DFT results

* bare W(100) surface, one impact of a neutral 8 eV He atom, incident along the normal, on a line that passes 0.53 Å from W at the top and 1.73 Å from W 1.5 Å below the top, slab at 0 K: r2SCAN molecular dynamics (remark: not checked against measurements; one trajectory, not a mean) kinetic energy of the scattered He 7.56 eV, E_out/E_in for reflected He 94.5 %, He reflection angle (from the surface normal) 45 degrees, change in flight direction of the He projectile on reflection 135 degrees